| crystal | symmetry | case | theory | remark | result |
|---|---|---|---|---|---|
| (10-10)-oriented 180° domain wall in Al0.833Ca0.083Hf0.083N with the wurtzite structure | - | the zigzag inversion boundary IDB*, one random arrangement of 216 sites | r2SCAN+rVV10 | - | lattice constant a (of a single domain) 3.205 Å; lattice constant c (of a single domain) 5.040 Å |
| the aqueous cleavage of the Ga-N bond of Ga(OH)2(H2O)-NHGa(OH)2(H2O) (a cluster model of GaN) by acetic acid | - | 3 further explicit waters, etchant at 1 mol/L, a path on which the metal first binds the new group | LC-ωPBE-D3(BJ)/SMD//B3LYP-D4 | this method missed its lab check; includes the metal's uptake of water; the metal may hold too few waters; forms with a further bridge, which can be much lower, were left out | Gibbs energy of the reactant complex relative to the separated reactants (25 °C) -6.7 kJ/mol; Gibbs energy of the first transition state relative to the separated reactants (Ga-O forms and H transfer, 25 °C) 9.6 kJ/mol; Gibbs energy of the intermediate relative to the separated reactants (with the bond whole and a new group other than water on the metal, 25 °C) -8.0 kJ/mol; Gibbs energy of the second transition state relative to the separated reactants (Ga-N breaks, 25 °C) 40.8 kJ/mol; Gibbs energy of the product complex relative to the separated reactants (25 °C) -30.1 kJ/mol |
| Zn + H⁺ dissociation channel of gas-phase ZnH⁺ | - | - | ωB97M-V//ωB97X-D3(BJ) | not checked against measurements | dissociation energy at 0 K 6.53 eV |
| •Si≡Si_2Ge defect in the near-interface region of nitrided SiO2 on Si-lattice-matched strained Si0.75Ge0.25(110) | - | 0.9 Å into the Si0.75Ge0.25 from interface 2, total charge 0, reaction: Si• + H2 → Si-H + H | RPBE | one path at one site in one model; the released atom ends up bonded, not free; the same calculation in HSE06 missed its lab check | energy of the initial state relative to the neutral dangling bond alone and H2 in the gas 0.12 eV; energy of the transition state relative to the neutral dangling bond alone and H2 in the gas 1.04 eV; energy of the final state relative to the neutral dangling bond alone and H2 in the gas 0.56 eV; reaction energy from separated reactants to separated products 1.32 eV |
| gaseous BH3(AsH3) | - | name: (arsine)trihydridoboron | B2GP-PLYP-D3(BJ)//ωB97X-D3(BJ) | not checked against measurements | vertical ionization energy 11.12 eV; adiabatic ionization energy 9.48 eV; adiabatic electron affinity (the anion is in loosely held pieces) 0.36 eV; anion vertical detachment energy (the anion is in loosely held pieces) 2.60 eV |
| bare a-HfO2 | - | MoCl5 adsorbed on a full inhibitor layer of aniline (bound by aniline → C6H6N* + H*; 1.7 per nm²), less one molecule per cell,, 1.19 nm² cell, gas at 10 Pa | transition-state theory on optB88-vdW//r2SCAN+rVV10 | not checked against measurements; one patch of a glass that a learned potential made; the reference layer relaxed to a lower form; with estimated vibrations | log10 of the equilibrium fractional coverage by the intact molecule, ignoring reactions (400 °C) 0.0 |
| polar orthorhombic (Pca21) Hf0.5Zr0.5O2 with Bi on 12.5% of the cation sites and compensating vacancies on 3.12% of the O sites | - | stress-free, one quasi-random Hf14Zr14Bi4O62 cell, uniform polarization reversal through the tetragonal structure | DFT-PBEsol | not checked against measurements | switching barrier 48.9 meV per formula unit; energy of the reversed state relative to the start, with the dopants left in place 27.9 meV per formula unit; spontaneous polarization (half the charge switched along c) 41.0 μC/cm² |
| In2O3 in the amorphous state | - | In atom (bonded to 5 O; 3.40 Å from the defect) at an O vacancy (charge 0; the missing O was bonded to 3 In; nearest metals In at 1.8 Å, In at 1.8 Å, In at 2.5 Å, In at 3.4 Å and In at 3.7 Å) | DFT (r2SCAN) | not checked against measurements; a learned potential made the glass; with the core hole its sign may differ | initial-state In 1s binding-energy shift (relative to its element's mean in the defect-free film) 0.21 eV; initial-state In 1s binding-energy shift (relative to the same atom without the defect) 0.01 eV |
| reaction MoF6(g) + (CH3)2NNH2(g) → Mo(s) + 2 HCN(g) + 6 HF(g) | - | - | RPBE//rev-vdW-DF2 | this method missed its lab check, putting depositions too far uphill | electronic reaction energy 3.63 eV; reaction free energy with each gas at 1 bar (200 °C) -0.97 eV; reaction free energy with each gas at 1 bar (300 °C) -1.85 eV; reaction free energy with each gas at 1 bar (400 °C) -2.73 eV |
| Si-O bond breaking by OH⁻ (aqueous, SiO_xN_y cluster model SiF3-OSi(NH2)3) | - | 3 further explicit waters, etchant at 1 mol/L, associative path | PBE0-D3(BJ)/SMD//B3LYP-D4 | this method missed its lab check | Gibbs energy barrier at 25 °C (largest rise from the reactants or any minimum reached first) 62.8 kJ/mol; log10 of the Eyring rate per bond in s⁻¹ (25 °C, 1 mol/L of etchant) 1.8 |
| reduced-density amorphous InGaZnO4 (ρ = 5.53 g cm⁻³) | - | O atom (bonded to 2 In and 1 Zn at 1.97 to 2.09 Å), defect-free, quenched sample 7 | DFT (r2SCAN) | such values missed their lab check; a learned potential made the glass | quadrupole coupling C_Q of ¹⁷O 4.98 MHz; field-gradient asymmetry η 0.37 |
| the reaction Al(EtCp)(CH3)* → Al(CH3)* + (EtCp)* on Al/Ir-terminated IrAl(110) | - | - | RPBE//rev-vdW-DF2 | - | activation barrier from the adsorbed reactant 0.30 eV |
| bare Ru(0001) | - | reaction HfCp(NMe2)3 → Hf(C5H5)(NMe2)2* + NMe2* (HfCp(NMe2)3 = (cyclopentadienyl)tris(dimethylamido)hafnium) at a full inhibitor layer of hexanethiol (bound by HexSH → C6H13S* + ½ H2; 5.7 per nm²), less one molecule per cell,, 1.57 nm² cell | optB88-vdW//r2SCAN+rVV10 | not checked against measurements; a structure isn't fully relaxed; from a constrained structure, not a true saddle; the inhibitors move aside, over an unknown barrier | transition-state energy (relative to the separated reactants) 4.69 eV; activation barrier (from the adsorbed state) 5.68 eV; shift of the transition-state energy by the inhibitor (inhibited less uninhibited surface, each at its best site) 6.40 eV |
| the gas-phase dissociative electron attachment e⁻ + MoFCl4 → MoFCl3 + Cl⁻ | - | - | ωB97M-V//ωB97X-D3(BJ) | not checked against measurements | thermochemical threshold energy at 0 K -1.66 eV |
| C2H2(ads) on clean Ir(111) | - | coverage 0.98 per nm², intact | RPBE | the same calculation in r2SCAN+rVV10 missed its lab check | adsorption energy (negative if bound) -2.23 eV |
| gas-phase dissociation Si(nPr)Cl2 → Si(nPr)Cl + Cl | - | - | ωB97M-V//ωB97X-D3(BJ) | not checked against measurements | bond dissociation energy at 0 K 3.29 eV |
| clean alpha-Al2O3 (0001) | - | reaction H2 → H* + H* (dissociative adsorption), 1.37 nm² cell | transition-state theory on RPBE//r2SCAN+rVV10 | r2SCAN+rVV10 missed its lab check on barriers | log10 of the rate of crossing the barrier in s⁻¹ (from the gas at 1 Torr, per free site, 100 °C) -6.8; log10 of the rate of crossing the barrier in s⁻¹ (from the gas at 1 Torr, per free site, 200 °C) -4.6; log10 of the rate of crossing the barrier in s⁻¹ (from the gas at 1 Torr, per free site, 300 °C) -3.2; log10 of the rate of crossing the barrier in s⁻¹ (from the gas at 1 Torr, per free site, 400 °C) -2.2 |
| beta-Si3N4 | P63/m | interstitial C, charge +1, spin 1/2, about C1 symmetry, nucleus: Si with 4 N at 1.70 to 1.74 Å, 2.42 Å from the atom with the most spin | PBEsol on HSE06 geometries | - | net spin on the atom (in its Voronoi cell) 0.026 electrons |
| cleavage of the SiF(OH)–F bond in gas-phase SiF2(OH) | - | - | B2GP-PLYP-D3(BJ)//ωB97X-D3(BJ) | not checked against measurements | bond dissociation energy at 0 K 4.52 eV |
| F_O in amorphous In-Ga-Zn-O (In:Ga:Zn = 5:1:3) | - | at an O site originally bonded to Zn at 1.99 Å, In at 2.08 Å, Zn at 2.12 Å, In at 2.19 Å, Fermi level at the conduction band minimum, against ½F2 and ½O2 | HSE06 (relaxed in HSE06) | a learned potential made the glass; not checked against measurements; one site in one model; may include the glass's own relaxation | formation energy (charge +1) -1.00 eV; formation energy (charge -1) 0.47 eV |
| methylated a-SiO2 slab modeling SiOCH, bearing 2.8 Si-CH3 groups and 1.4 OH groups per nm² | - | reaction CoCp(CO)2 → Co(C5H5)(CO)* + CO (CoCp(CO)2 = dicarbonyl(cyclopentadienyl)cobalt) at a full inhibitor layer of bis(dimethylamino)dimethylsilane (bound by SiMe2(NMe2)2 + H* → SiC4H12N* + C2H7N; 0.7 per nm²), 1.45 nm² cell | r2SCAN+rVV10 | one patch of a glass that a learned potential made; the slab may have a lower form | Bader charge of the reacting O atom at the transition state -1.65 e; Bader charge of the reacting Co atom at the transition state 0.77 e; Bader charge of the reacting C atom at the transition state 1.05 e |
| gas-phase ion-pair dissociation e⁻ + V(O)H → VO⁺ + H⁻ + e⁻ | - | - | PBE0-D3(BJ)//ωB97X-D3(BJ) | not checked against measurements | thermochemical threshold energy at 0 K 9.17 eV |
| the gas-phase dissociative electron attachment e⁻ + SnOF → SnO⁻ + F | - | - | ωB97M-V//ωB97X-D3(BJ) | not checked against measurements | thermochemical threshold energy at 0 K 2.47 eV |
| bare C54-TiSi2(001) | - | reaction Ru(chd)(CO)3 → C9H7O3Ru* + H* (by C-H scission; Ru(chd)(CO)3 = tricarbonyl(1,3-cyclohexadiene)ruthenium), 1.57 nm² cell, gas at 10 Pa | transition-state theory on r2SCAN+rVV10 | this method missed its lab check on sticking probabilities; includes a rearrangement of the surface; the adsorbed molecule has a nearly broken bond; the slab has a lower form; with estimated vibrations | Arrhenius activation energy of the reaction from the adsorbed state (250 °C) 0.80 eV; log10 of the prefactor of the reaction from the adsorbed state in s⁻¹ (250 °C) 12.9; log10 of the rate constant of the reaction from the adsorbed state in s⁻¹ (250 °C) 5.2 |